First-principles data

trigonal ZnSnF6 [P312, #149]
functional: GW (G0W0@PBEsol)
calculated band gap: 7.52 eV